Calculated properties

At the DD-r²SCAN level, a C–O defect pair (C_Si–Oᵢ) in low quartz (silica) (ground-state configuration in each charge state) (remark: not checked against measurements) shows a relaxation volume of the defect with charge +1, electron chemical potential at the VBM of -7.3 Å^3 and a relaxation volume for q = +1, E_F at the CBM of 13.4 Å^3.
According to hybrid DFT (HSE06), a Ca dopant on a Hf site (CaHf) in monoclinic hafnium oxide (P2₁/c) (ground-state configuration in each charge state) (remark: not checked against measurements) has a relaxation volume of the defect with charge -2, electron chemical potential at the VBM of 8.7 Å^3, a relaxation volume for q = -2, E_F at the CBM of 8.6 Å^3, a gradient of formation energy against tensile biaxial strain, (001) plane, charge -2, p-type limit (E_F at VBM) of -222 meV/% and a strain derivative of the defect formation energy under uniaxial tension along [100], charge state -2, Fermi level at the VBM of -127 meV/%.